Calculated properties

crystal, space group, case, functional, remark, result, experimental value
Cd5PbS2Se4, Cm, -0.75% uniaxial strain parallel to [010], PBEsol, -, cell volume per atom 28.4 Å3/atom, -
cubic Laves phase lanthanum dialuminide, -, -, PET-OMAD-S (machine-learned potential), -, K_0 62 GPa, bulk modulus 69 GPa
fluorite TiO2, Fm-3m, -, SCAN, -, hole conductivity effective mass (directional harmonic mean) 0.568 mₑ, "TiO2 (anatase, I41/amd): hole mass 0.8 m_e (298 K)"
AlAuNd, P63/mmc, -, r²SCAN+D3(BJ), -, density of electronic states g(E) within roughly 0.2 eV on either side of the Fermi level 1.652 states/eV per atom; spin polarization P close to the Fermi level 68.06 %; largest local spin magnetic moment μ_spin 3.014 Bohr magnetons, -
GeGa2Se2Te2, I-4m2, -, r2SCAN, -, formation energy per atom -0.17 eV atom⁻¹, -
HfSeS, P-3m1, biaxially strained by -1.5% in the (0001) plane, PBE+D3(BJ), -, cell volume per atom 22.4 Å3/atom, -
TiGe, P4/nmm, in the TiCu lattice, PBEsol, -, total density of states (TDOS) at E_F 1.022 states/eV per atom; average Fermi velocity 3.564 10⁵ m/s, -
NbRuSr2O6, P4/mmm, "(001) in-plane biaxial strain of -4.5%, no out-of-plane cell relaxation", PBE, -, theoretical bandgap energy 0.00 eV, -
Fe3Cu3Se4, Cm, -, PET-OMat-S (machine-learned potential), -, formation energy per atom 0.00 eV atom⁻¹, -
cubic AlBiO3, -, R-3m before relaxation, MACE-MPA-0 (machine-learned potential), -, ΔE (vs. Pm-3m phase) 0.01 meV atom⁻¹, -
NbZrPb2O6, P4/mmm, -1.2% uniaxial strain parallel to [100], PET-OMAD-S (machine-learned potential), -, cell volume per atom 13.7 Å3/atom, -
PbB2GeO6, R-3, -, PBEsol, -, cell volume per atom 11.0 Å3/atom, -
MoVSi4, F222, -, PBEsol, -, density 5.549 g cm⁻³; mean nearest-neighbour distance 2.489 Å; a 4.535 Å; b-axis lattice constant 8.049 Å; c-axis lattice parameter 8.502 Å; ⟨d⟩ from the V site to its 14 NNs 2.749 Å, -
AlGa4PAs4, Cm, biaxially strained by +2.25% in the (001) plane, PET-OMat-S+D3(BJ) (machine-learned potential), -, cell volume per atom 22.9 Å3/atom, -
PtRuGeSi, P21, "(010) in-plane biaxial strain of -2.25%, no out-of-plane cell relaxation", PBE, -, mean nearest-neighbour distance 2.496 Å; shortest bond length from Pt to its first coordination sphere 2.483 Å; maximum distance from Pt to its first-shell neighbors 3.014 Å, -
Pt8GeSi3, P2/m, biaxially strained by -0.5% in the (001) plane, PBEsol, -, maximum distance from Si to its first-shell neighbors 2.483 Å; strain perpendicular to the (001) plane 0.509 %, -
buetschliite (CaK2C2O6), -, -, GLLB-SC, doubtful, hole conductivity effective mass (directional harmonic mean) 2.968 mₑ, -
Ca3In, Fm-3m, -1% biaxial strain in the (001) plane, PBEsol, -, theoretical bandgap energy 0.00 eV, -
Eu6CdIn, P-6m2, -, PET-OMat-S (machine-learned potential), -, C44 9.39 GPa, -
Ti2Zr2HfO10, R-3m, -, MACE-MPA-0 (machine-learned potential), -, lowest zone-centre optic mode frequency (negative when imaginary) -92.84 cm⁻¹, -
Ge2BiGaSe5, P3m1, -, LDA, -, formation energy per atom -0.30 eV atom⁻¹, -
TiNb3O8, P-43m, in the Hf3TiO8 lattice, PBEsol, -, mean nearest-neighbour distance 1.980 Å; ⟨d⟩ from the Nb site to its 8 NNs 2.180 Å, -
Sc3YLu2O9, P3m1, "(0001) in-plane biaxial strain of +3%, no out-of-plane cell relaxation", PBEsol, -, hole conductivity effective mass (directional harmonic mean) 0.950 mₑ; energy relative to the unstrained structure 25.67 meV atom⁻¹; average of the two in-plane principal stresses (tension taken as positive) 11.25 GPa, -
GeY2S4, I-4m2, -, PBE, -, hole conductivity effective mass (directional harmonic mean) 0.615 mₑ, -
PtAgMo6, Pm-3, -, EAM (force field), without LO-TO splitting, highest-frequency Γ mode without LO–TO splitting 332 cm⁻¹, -
zinc-blende aluminium phosphide, F-43m, under 1.5 GPa, HSE06@PBE, -, theoretical bandgap energy 2.29 eV, AlP (F-43m) at ambient pressure: band gap 2.45 eV (300 K)
Ca7La, P-6m2, -3% biaxial strain in the (0001) plane, r2SCAN, -, strain perpendicular to the (0001) plane 0.738 %, -
SnTi2PbO6, Fm-3m, -, MACE-MPA-0 (machine-learned potential), -, G_H 86.18 GPa; VRH Young's modulus 223.4 GPa; C11 295.8 GPa; C12 126.5 GPa; C44 87.22 GPa, -
La4PdNiO8, C2/m, at 4.5 GPa, PBE, not the ground state, net magnetization 0.09 μ_B/atom, -
Ti3Mg2O8, P63mc, +1.5% uniaxial strain parallel to [0001], PBEsol, -, cell volume per atom 11.0 Å3/atom, -
Ga3InTe4, P3m1, +1.5% axial strain along [1-100] at fixed cross-section, HSE06@PBE, -, theoretical min. direct gap 0.651 eV, -
Pb2ZrTiO6 (PZT 50/50), P4/mmm, -, PBE, -, cell volume per atom 13.6 Å3/atom, -